First-principles data

* rhombohedral Mn2Pu (space group R-3m): r2SCAN nearest neighbours (Mn–Mn) 2.59 Å, nearest neighbours (Pu–Pu) 2.98 Å
* tetragonal AlH6MgNa (space group P42nm): r2SCAN nearest neighbours (Al–H) 1.74 Å, nearest neighbours (Mg–H) 1.94 Å, nearest neighbours (Na–H) 2.08 Å
* tetragonal Hf2MnSb5Zr8 (space group I422): r2SCAN nearest neighbours (Hf–Hf) 2.79 Å, nearest neighbours (Mn–Sb) 2.79 Å, nearest neighbours (Hf–Sb) 2.91 Å, nearest neighbours (Zr–Mn) 2.92 Å
* tetragonal Al3V5 (space group I4/mmm): r2SCAN nearest neighbours (Al–Al) 2.61 Å, nearest neighbours (V–Al) 2.61 Å, nearest neighbours (V–V) 2.61 Å
* EuBiO2F (space group P21/m): r2SCAN nearest neighbours (Bi–O) 2.12 Å, nearest neighbours (Eu–O) 2.39 Å, nearest neighbours (Eu–F) 2.46 Å
* cubic CSc6Sn2 (space group Fm-3m): r2SCAN nearest neighbours (Sc–C) 2.24 Å, nearest neighbours (Sc–Sn) 3.20 Å
* orthorhombic ClFOSn2 (space group Cmme): r2SCAN nearest neighbours (Sn–O) 2.25 Å, nearest neighbours (Sn–F) 2.47 Å, nearest neighbours (Sn–Cl) 3.03 Å
* cubic AgIn3 (space group Pm-3m): r2SCAN nearest neighbours (Ag–In) 2.88 Å, nearest neighbours (In–In) 3.01 Å
* tetragonal Hf2Ni4Sb4Zr (space group I-42m): r2SCAN nearest neighbours (Ni–Sb) 2.57 Å, nearest neighbours (Zr–Ni) 2.57 Å, nearest neighbours (Hf–Ni) 2.58 Å
* SrAu3 (space group Pmmm): r2SCAN nearest neighbours (Au–Au) 2.66 Å, nearest neighbours (Sr–Au) 3.33 Å
* LiH2F3 (space group Pnma): r²SCAN+rVV10 nearest neighbours (H–F) 1.00 Å, nearest neighbours (Li–F) 1.98 Å
* triclinic O20SrTi11 (space group P-1): r²SCAN+U nearest neighbours (Ti–O) 1.84 Å, nearest neighbours (Sr–O) 2.49 Å
* rhombohedral Ca2SrZn9 (space group R-3m): r2SCAN nearest neighbours (Zn–Zn) 2.63 Å, nearest neighbours (Ca–Zn) 3.17 Å, nearest neighbours (Sr–Zn) 3.19 Å
* rhombohedral BCuLa2Pt6 (space group R-3m): r2SCAN nearest neighbours (Pt–B) 2.11 Å, nearest neighbours (Pt–Cu) 2.58 Å, nearest neighbours (La–Pt) 3.04 Å
* orthorhombic benzene (space group Pbca): r²SCAN+rVV10 nearest neighbours (C–H) 1.08 Å
* CsLaMo2O8 (space group P-3m1): r2SCAN nearest neighbours (Mo–O) 1.72 Å, nearest neighbours (La–O) 2.40 Å, nearest neighbours (Cs–O) 3.26 Å
* tetragonal CuFe2La5 (space group I4/mcm): r2SCAN nearest neighbours (Fe–Fe) 2.28 Å, nearest neighbours (La–Fe) 3.05 Å, nearest neighbours (La–Cu) 3.21 Å
* orthorhombic Al2Ca2Ge2Sr (space group Immm): r2SCAN nearest neighbours (Al–Ge) 2.53 Å, nearest neighbours (Ca–Ge) 3.10 Å, nearest neighbours (Sr–Al) 3.39 Å
* BaLuCuTe2Se (space group Cmcm): r²SCAN+rVV10 nearest neighbours (Cu–Se) 2.51 Å, nearest neighbours (Cu–Te) 2.61 Å, nearest neighbours (Lu–Se) 2.82 Å, nearest neighbours (Ba–Se) 3.29 Å
* triclinic Ba13In2 (space group P-1): r2SCAN nearest neighbours (Ba–In) 3.59 Å
* V5ZnAl4 (space group P4/mmm): r2SCAN nearest neighbours (Al–Al) 2.67 Å, nearest neighbours (V–V) 2.67 Å, nearest neighbours (Zn–Zn) 2.67 Å
* orthorhombic AgAlLa (space group Imm2): r2SCAN nearest neighbours (Ag–Al) 2.75 Å, nearest neighbours (La–Al) 3.21 Å, nearest neighbours (La–Ag) 3.25 Å
* tetragonal Br5Cs3Eu2I2 (space group I4/mmm): r²SCAN+rVV10 nearest neighbours (Eu–Br) 2.93 Å, nearest neighbours (Eu–I) 3.17 Å, nearest neighbours (Cs–I) 3.78 Å, nearest neighbours (Cs–Br) 3.89 Å
* rhombohedral I8MnRb6 (space group R-3): r²SCAN+U+rVV10 nearest neighbours (Mn–I) 2.97 Å, nearest neighbours (Rb–I) 3.62 Å